Computed values

## Zr2CN (space group P4/mmm)
DFT (r2SCAN) results
remark: doubtful: it includes the strain energy of another functional's geometry
ΔH_mix relative to ZrN (Fm-3m) and ZrC (Fm-3m): -55.64 meV per atom

## cubic N4Si3, neutral N vacancy defect, calculated in a cell of 28 atoms
r2SCAN+D3(BJ) results
remark: doubtful
total spin magnetic moment of the cell: 0.500 μ_B
largest atomic spin magnetic moment: 0.103 μ_B

## AsNb2P (010) surface (space group Imm2, No. 44), d_slab = 6.8 Å
WC results
calculated E_g: 0.00 eV

## GaSe, neutral Ga vacancy defect in a sheet, supercell of 64 atoms, under gallium-rich conditions
DFT (LDA) results
remark: doubtful: it includes the strain energy of another functional's geometry
formation energy E_f: 2.72 eV

## CoNi5Pd2Si8 (space group Pm, No. 6)
MACE-MPA-0 (machine-learned potential) results
G_VRH: 69.64 GPa
Hill-averaged Young's modulus: 182.5 GPa
ν_VRH: 0.310
speed of sound (longitudinal, polycrystalline): 6.259 km/s
transverse wave speed c_T in a polycrystalline solid: 3.282 km/s
Debye temperature from elastic constants: 468.7 K

## GaIn4Sb5 (11-20) surface (space group R3m, No. 160), d_slab = 9.3 Å
DFT-PBE results
surface energy γ: 0.34 J/m2

## Cd8S3Se4Te (space group R3m, No. 160)
Stillinger-Weber (force field) results
bulk elastic modulus: 55 GPa

## Al5CuMo2 (space group P4/mmm, No. 123), neutral Al antisite on the Mo site (next to 12 Al), calculated in a cell of 32 atoms
DFT-PBE results
average nearest-neighbor outward relaxation at the defect site: 0.035 angstrom
maximum host-atom displacement: 0.156 angstrom